First-principles data

crystal; system; method; remark; mean initial-state As 3d binding-energy shift (relative to the mean line inside the In0.5Ga0.5As) [eV]; lowest initial-state As 3d binding-energy shift (relative to the mean line inside the In0.5Ga0.5As) [eV]; highest initial-state As 3d binding-energy shift (relative to the mean line inside the In0.5Ga0.5As) [eV]
Al2O3 on the As-terminated In0.5Ga0.5As(001) surface; model's 40 As atoms bonded to two Ga and two In in the In0.5Ga0.5As in a stack; PBEsol on HSE06 geometries; "atoms' shifts narrowly missed their lab check; one small model of the interface; the alloy is an ordered stand-in"; 0.00; -0.23; 0.17